DFT results

Formula & Symmetry & System & Theory & Remark & Result \\
\hline
Hf$_2$Si$_3$C$_5$ & P3m1 & neutral silicon vacancy (VSi) (site 3 of 3), 30-atom simulation cell, with respect to the elemental phases & r²SCAN & - & formation energy 6.8 eV \\
ordered Cd$_{0.6}$Hg$_{0.4}$S$_{0.2}$Te$_{0.8}$ & Cm & - & Stillinger-Weber (force field) & - & bulk modulus 47 GPa \\
ordered W$_{0.5}$Mo$_{0.5}$ & Imma & - & GGA-PBE & - & volume 16 Å³/atom \\
SnSi2Ge3 & I-4m2 & (100) surface, 4.0 Å film, hydrogen-capped & optB86b-vdW & doubtful: it includes the strain energy of another functional's geometry & surface energy relative to the bulk and H2 molecules 0.437 J/m² \\
Nb$_2$WVO$_8$ & P2/m & - & GGA-PBEsol & - & density of states within about 0.4 eV of the Fermi level 0.483 states/eV per atom; spin polarisation near the Fermi level 26.11 %; largest spin moment on one atom 1.304 μB \\
CdBi2O6 & Pmn21 & - & r²SCAN & - & formation energy -0.9 eV/atom \\
CdSnSb$_2$ & - & (11$\bar{2}$0) slab, ≈7-Å-thick layer with the outermost Sb substituted by As, indices in the ordered crystal's lattice basis & GGA-PBE & doubtful: the k-mesh, or the interpolation on it, may be too coarse & density of states within about 0.2 eV of the Fermi level 0.483 states/eV per atom \\
SrLaGaO$_4$ & Imm2 & neutral antisite gallium on the strontium sublattice (GaSr), biaxial ε$_∥$ = -1.5% on (100), 35 atoms/cell & GGA-PBEsol & - & net spin moment of the cell 1 μB \\